Computed values

formula & symmetry & theory & result \\
\hline
Ba3 S4 Sn1 & Pmm2 & SG4 & hole conductivity effective mass (directional harmonic mean) 0.479 m_e \\
Cu2ZnCl4 & P-42m & HSE06 & average volume per atom 22.7 Å3/atom \\